Formula; Symmetry; Case; experimental value; Theory; Remark; Static dielectric constant ε0
MgCdS2; Pmmn; -; -; DFT (r2SCAN); -; 22
RbYS2; R-3m; on the lattice of CsYS2; -; DFT (r2SCAN); -; 12
Ca3CdO4; Pmmm; -; -; DFT-PBEsol; -; 16
Zn2SnS4; I-4; -; -; DFT-PBEsol; -; 10
Cd2SiTe4; I-42m; on the lattice of Mg2SiTe4; -; GAM; -; 12
Na2CsNbO4; I-42m; -3% biaxial strain in the (001) plane, other dimensions held; -; BLYP+D3(BJ); -; 6
CsAuZnSe2; Cmme; +2.25% shear strain between [001] and [100]; -; DFT (r2SCAN); -; 10
CdIn2S4; I-42m; +1.5% shear strain between [001] and [100]; unstrained CdIn2S4 (Fd-3m): static permittivity = 17; DFT-PBEsol; doubtful; 10